Computed values

- α-cristobalite SiO2(101) with 4.9 single silanols per nm², surface O atom (bonded to Si, and to W of the adsorbate; level with the adsorbate-free surface's top heavy atom) beside the adsorbed product of the step O-WF5* + N2H4 → O-WF4(NHNH2)* + HF (earlier: WF6 binds at O-H and loses F as HF), coverage 0.61 per nm²: r2SCAN+rVV10 (remark: the product may have lower forms) length of the O–Si bond 1.62 angstrom, O(surface)-W(adsorbate) bond distance 1.86 angstrom